Computed values

Q: What does PBEsol give for a neutral As vacancy (site 1 of 3) in Al6PAs5 (P-4m2) (48-atom cell, from the pure elements)?
A: The ΔEf is 3.91 eV.

Q: What does r2SCAN+D3(BJ)-ATM give for a neutral Ga-on-Al antisite in GaAlS2Se (Cm) (30-atom cell, from the pure elements)?
A: The ΔEf is 0.96 eV.

Q: What does mBEEF give for a neutral Se_S center (site 3 of 3) in ordered MgPbS1.5Se0.5 (Pm) (pure-element reservoirs, 32-atom supercell) (remark: doubtful: it includes the strain energy of another functional's geometry)?
A: The ΔEf is 0.32 eV.

Task: estimate the HSE06 result for a neutral Ni_Ge center (4-fold site) in calcium nickel copper germanide (Ca2Ni4CuGe3) (P-4m2) (pure-element reservoirs, 30-atom supercell) (remark: doubtful: it includes the strain energy of another functional's geometry).
Answer: ΔEf 1.60 eV

Task: estimate the LDA result for a neutral Te_Zn center in ordered Cd0.5Zn0.5Te (P3m1) (pure-element reservoirs, 36-atom supercell) (remark: doubtful: it includes the strain energy of another functional's geometry).
Answer: ΔEf 2.07 eV

Q: What does PET-MAD-S 1.6 (machine-learned potential) give for a neutral V_W center in W-Ni-Ga compound WNi6Ga (P4/mmm) (pure-element reservoirs, 32-atom supercell)?
A: The ΔEf is 1.25 eV.

Task: estimate the r2SCAN+rVV10 result for a neutral Sn vacancy (next to 5 Ni and 1 Sn) in Ni7Sn8 (P2/m) (30-atom cell, Ni-rich).
Answer: ΔEf 1.70 eV

Task: estimate the mBEEF result for a neutral V_Sn center in copper zinc tin sulphide (Cu2ZnSnS4) (P-42m) (pure-element reservoirs, 32-atom supercell) (remark: doubtful: it includes the strain energy of another functional's geometry).
Answer: ΔEf 3.26 eV

Task: estimate the r2SCAN result for a neutral P_As center (site 1 of 2) in ordered NbAs0.375P0.625 (Cmm2) (pure-element reservoirs, 32-atom supercell).
Answer: ΔEf -0.69 eV

Task: estimate the PBEsol result for a neutral V_Ag center (site 2 of 4) in Ag-Ga-Sn compound Ag9Ga2Sn (P4/mmm) (pure-element reservoirs, 24-atom supercell) (remark: doubtful).
Answer: ΔEf 0.62 eV

Task: estimate the BEEF-vdW result for a neutral Cu-on-Ge antisite in CuGe (P63/mmc) (32-atom cell, Ge-rich) (remark: doubtful: it includes the strain energy of another functional's geometry).
Answer: ΔEf -0.03 eV

Q: What does r2SCAN+SOC give for a neutral V_Ti center (next to 8 Ti) in Ti-Nb-Au compound Ti5Nb2Au (I4/mmm) (pure-element reservoirs, 32-atom supercell) (remark: doubtful: it includes the strain energy of another functional's geometry)?
A: The ΔEf is 1.34 eV.

Q: What does N12 give for a neutral V_Se center (site 2 of 2) in ordered SrS0.2Se0.8 (I4/mmm) (pure-element reservoirs, 30-atom supercell) (remark: doubtful: it includes the strain energy of another functional's geometry)?
A: The ΔEf is 4.24 eV.

Q: What does optB88-vdW give for a neutral V_Hf center in HfSTe (P2_1/m) (pure-element reservoirs, 24-atom supercell)?
A: The ΔEf is 5.03 eV.

Task: estimate the PBEsol result for a neutral As_N center (next to 3 Ga and 1 In) in ordered In0.5Ga1.5NAs (Pm) (pure-element reservoirs, 32-atom supercell).
Answer: ΔEf -0.72 eV

Task: estimate the r2SCAN result for a neutral O vacancy (site 4 of 4) in NaNpCO5 (Pmn21) (32-atom cell, from the pure elements) (remark: doubtful: it includes the strain energy of another functional's geometry).
Answer: ΔEf 4.81 eV